First-principles data

(01-15)-oriented OsTiBiO6 surface [#146] by r²SCAN => surface energy σ 0.76 J/m²
(1-11)-oriented Sn5OsRu8ReTa3Lu2 surface [#1] by r²SCAN => surface energy σ 2.32 J/m²
(2-1-13)-oriented HfLiRbTeO6 surface [#146] by r²SCAN+rVV10 (remark: may be polar) => surface energy σ 1.27 J/m²
(21-30)-oriented wurtzite cadmium telluride surface by r²SCAN => surface energy σ 0.24 J/m²